LiSr2SiB3O9 (P63/m); r²SCAN; magnetic moment: 0.0 μB/atom
In₆IrLi₉MgPd₇ (No. 3); r2SCAN+rVV10; magnetic moment: 0.0 μB/atom
Al₂Cd₂Hg₂Ni₆Zn₃ (No. 65); r²SCAN; magnetic moment: 0.0 μB/atom
Ga₃Li₃N₄ (No. 160); HSE; magnetic moment: 0.0 μB/atom